First-principles data

r2SCAN ΔSCF on r2SCAN+rVV10 geometries predicts that a Cl atom (bonded to 3 Mo of the surface; one of 4 alike) of reacted WCl5 (split into ClW (on Mo) and 4 × Cl (on Mo)) on clean Mo(110) (surface coverage 0.89 nm⁻²) (remark: not checked against measurements; other products may be lower) has a chemical shift of the chlorine 2p3/2 binding energy relative to chlorine bonded to hydrogen in HCl vapour, corrected by adding the work function of the adsorbate-free surface of -3.39 eV, an initial-state contribution to the Cl 2p3/2 core-level shift relative to Cl bonded to H in gas-phase HCl, with the work function of the adsorbate-free surface added of 0.93 eV and a final-state term of ΔBE(Cl 2p3/2) vs. Cl bonded to H in gas-phase HCl, after adding the work function Φ of the adsorbate-free surface of -4.32 eV.

PBEsol ΔSCF on r2SCAN+rVV10 geometries predicts that a Cl atom (bonded to 3 Ru of the surface; one of 2 alike) of reacted Si(nPr)Cl3 (split into C3H7ClSi (on O and Ru) and 2 × Cl (on Ru)) on Ru(0001)-(2×2) with 0.25 ML of O in hcp sites (surface coverage 0.99 nm⁻²) (remark: not checked against measurements; other products may be lower) has a core-level Cl 2p3/2 binding-energy shift (relative to Cl bonded to Si in gaseous Si(nPr)Cl3, after adding the adsorbate-free surface's work function) of -2.20 eV.

PBEsol ΔSCF on r2SCAN+rVV10 geometries predicts that a Cl atom (bonded to B) of intact adsorbed BCl3 on bare α-Al2O3(0001) (coverage 0.73 per nm²) (remark: not checked against measurements; at best metastable, as a reacted form is lower; a bond of the surface opens) has a Cl 2p3/2 XPS chemical shift referenced to the Cl atom bonded to B in the free BCl$_{3}$ molecule of -1.83 eV.

HSE06 ΔSCF on r2SCAN+rVV10 geometries gives a Cl atom (in Cl3MoO; bonded to Mo; one of 3 alike) of the adsorbed product of the step O-H* + MoOCl4 → O-MoOCl3* + HCl on (101) surface of α-cristobalite SiO$_{2}$ with a single-silanol density of 4.9 nm⁻² (surface coverage 0.61 nm⁻²) (remark: not checked against measurements; the product may have lower forms; less sure, as electrons probably drifted into a level that the hole pulls down) a Cl 2p3/2 XPS chemical shift referenced to the Cl atom bonded to Mo in the free MoOCl$_{4}$ molecule of -0.48 eV.